HISS predicts that La2CuGeAl6 [P4mm] has an electronic DOS in a window of about ±0.2 eV centered on the Fermi energy of 0.371 states/eV per atom. r2SCAN predicts that Sn2GeSi [Fmm2] (-1.5% biaxial strain in the (100) plane) has a maximum distance from Si to its first-shell neighbors of 2.602 Å and a relative change in the (100) interplanar spacing of 1.050 %. r2SCAN gives ordered Ge0.8Sn0.2 [R3m] a volume of 25.3 Å³/atom. BLYP gives Na3AuTe2 [R-3c] a theoretical min. direct gap of 2.268 eV. PBEsol predicts that BaSr2Ca3As6 [R32] has a highest Γ-point phonon frequency of the simulation cell of 226.8 1/cm, a BaCaAs2–SrCaAs2 mixing energy (P-6m2 endmembers as reference) of 6.108 meV atom⁻¹, a polycrystalline shear modulus in the Voigt-Reuss-Hill approximation of 26.66 GPa, a modulus of elasticity (Hill average) of 66.67 GPa, a ν_VRH of 0.250 and a longitudinal wave velocity of the polycrystalline aggregate of 4.335 km/s. mTASK gives LaPbSbO6 [P312] (remark: doubtful) an orientationally averaged effective hole mass (harmonic average) of 2.214 m_e. BEEF-vdW predicts that CaYbCo4Ge4 [Cmmm] has a volume of 16.3 Å³/atom. r2SCAN gives Ga5N3As2 [R3m] (biaxially strained by -2% in the (10-10) plane) a lowest optical phonon frequency at Γ (imaginary shown as negative) of 46.05 1/cm. r2SCAN predicts that YTlSSe [P-6m2] (-1.2% [0001] uniaxial strain) has a strain averaged over the two transverse directions of 0.320 %. r2SCAN gives the Sc-Mn compound ScMn5 [F-43m] (remark: not the ground state; doubtful) a heat of formation of 0.09 eV atom⁻¹. r2SCAN gives RbCdClBr2 [P21/m] a heat of formation of -1.61 eV atom⁻¹. r²SCAN+D4 gives ordered Cd0.5Hg0.5S [I-42d] (biaxially strained by +0.5% in the (100) plane) a theoretical min. direct gap of 0.608 eV. r2SCAN predicts that SrSnO3 (strontium tin oxide) [Cmcm] (uniaxial strain ∥ [100]: +1.6%, transverse dimensions constant) has an average nearest-neighbor distance of 2.177 Å, a shortest Sr nearest-neighbour distance of 2.499 Å and a maximum distance from Sr to its first-shell neighbors of 2.657 Å. r2SCAN gives ordered PbS0.25Se0.75 [Pmmm] a volume of 28.8 Å³/atom. HSE06 predicts that Ga3AlP3Sb [Cm] has a theoretical band-gap energy of 1.35 eV. optB86b-vdW predicts that SbTe5 [P2/m] has a theoretical band-gap energy of 0.00 eV. PBEsol predicts that the Mo-Co-Rh-Ga compound MoCoRh5Ga [Pmmm] has an electronic DOS in a window of about ±0.4 eV centered on the Fermi energy of 0.855 states/eV per atom, a polycrystalline shear modulus in the Voigt-Reuss-Hill approximation of 138.0 GPa, a modulus of elasticity (Hill average) of 354.1 GPa, a highest Γ-point phonon frequency of the simulation cell of 255.4 1/cm, a MoRh6Ga–MoCo6Ga mixing energy (P4/mmm endmembers as reference) of 9.740 meV atom⁻¹ and a ν_VRH of 0.283. vdW-DF-cx predicts that Mn2RhB2 [Cmmm] has a net magnetization of 1.11 μ_B/atom. HSE03 gives B2 MnPd [Pm-3m] (+5.4% [110]/[001] shear strain) (remark: not the ground state) a lowest optical phonon frequency at Γ (imaginary shown as negative) of 174.2 1/cm. PET-OMat-S (machine-learned potential) predicts that KAuC2 (potassium gold carbide) [P42/mmc] (biaxially strained by +2.4% in the (001) plane) has an energy difference ΔE with respect to the unstrained lattice of 17.36 meV atom⁻¹ and an avg. in-plane stress (+ = tension) of 4.203 GPa. r2SCAN gives Hf2Ti2As (hafnium titanium arsenide) [P-3m1] a volume of 19.8 Å³/atom. r2SCAN gives Ta4NbN5 [P-6m2] a volume of 10.8 Å³/atom. HSE06 gives MgAuZn2Se4 (magnesium gold zinc selenide) [I-42m] an electronic DOS in a window of about ±0.2 eV centered on the Fermi energy of 0.512 states/eV per atom. r2SCAN gives Hf5AlC2 (hafnium aluminum carbide) [P-6m2] a crystallographic density D_x of 11.39 g/cm³, an average nearest-neighbor distance of 2.472 Å, a lattice constant a of 3.253 Å, a lattice constant c of 15.01 Å and an average distance from the Hf site to its first coordination shell of 2.749 Å.